Computed values

AlCaCu [Pnma], (100) surface, 3.5 Å film by WC → work function 2.7 eV
ordered Sc0.6Ga0.4N, (001) thin film, about 8 Å thick ({110} on the underlying cubic axes), with As for the outermost N by hybrid DFT (HSE06) (remark: doubtful: this k-mesh is coarse for a metal) → work function 4.5 eV
ordered HfSe1.2Te0.8, Bi incorporated on the Te sublattice (site 3 of 4) in a sheet, 1 in 8 by hybrid DFT (HSE06) (remark: doubtful) → work function 5.4 eV
LaMnTiGe2 [I-4m2], (100) surface, 8.1 Å film by BEEF-vdW (remark: doubtful) → work function 4.1 eV
Pt2NiCu3 [I41/amd], (001) surface, 11.0 Å film by DFT (r2SCAN) → work function 5.3 eV
As2HfNi, (001) thin film, about 13 Å thick (on the ordered crystal's own axes) by SCAN+rVV10 → work function 4.8 eV
AlIn2Ir2NiTi3 [Amm2], (010) surface, 19.0 Å film by DFT (PBEsol) → work function 4.4 eV
Y3RhNi [P21/m], (010) surface, 3.9 Å film by hybrid DFT (HSE06) → work function 2.8 eV
KAgF5, (100) film, about 13 Å thick (on the ordered crystal's own axes), with Br for the outermost F by HISS → work function 8.4 eV
AuTa5 [Cmmm], (100) surface, 6.9 Å film by DFT (PBEsol) → work function 4.3 eV
Sb3ScSe4Te2, Cd incorporated on the Sb sublattice (site 3 of 3) in a sheet, 1 in 6 by hybrid DFT (HSE06) (remark: doubtful) → work function 6.1 eV
Ag2In [Cmcm], (001) surface, 12.0 Å film by hybrid DFT (HSE06) → work function 4.2 eV